Calculated properties

With r2SCAN+rVV10, we obtain for a polar o-phase (Pca21) ZrO2 (111) film with 8 layers of metal ions and vacuum on both sides (unpassivated film, lattice optimized in the film plane, pre-relaxation areas, c is the polar axis) (remark: not checked against measurements) an effective coordination number (ECN) in cation layer 1, counting from the positively polarised face of 5.5, an effective coordination number (ECN) in cation layer 2, counting from the positively polarised face of 6.7, an effective coordination number (ECN) in cation layer 3, counting from the positively polarised face of 6.6, an effective coordination number (ECN) in cation layer 4, counting from the positively polarised face of 6.6, an effective coordination number (ECN) in cation layer 5, counting from the positively polarised face of 6.6 and an effective coordination number (ECN) in cation layer 6, counting from the positively polarised face of 6.5.
Calculations on H_i in a-In-Ga-Zn-O (In:Ga:Zn = 2:3:1) (charge -1, hydroxyl O bonded to Ga at 1.86 and 2.18 Å, next O at 1.62 Å from H) with r2SCAN meta-GGA (remark: a learned potential made the glass; this method's wavenumbers just missed their lab check) yield a harmonic O–H stretch wavenumber of 3177 1/cm, an O-H bond length of 0.990 Å and a Bader charge of H of 0.63 e.
Calculations on the gas-phase dissociation Sb(SiMe3)2 → Sb(SiMe3) + SiMe3 with B2GP-PLYP-D3(BJ)//ωB97X-D3(BJ) (remark: not checked against measurements) yield a 0 K bond dissociation energy of 2.54 eV.
Calculations on a Ga dangling bond back-bonded to three N atoms near the interface of SiO2 on the polar faces of GaN (0.6 Å deep in GaN, interface 1, Ga-face (0001) GaN/SiO2) with HISS (remark: one site in one model; one charge is only metastable; the same calculation in HSE06 failed its lab check on Si and SiC) yield a defect transition level (0/-1) above E_V of GaN of 4.19 eV.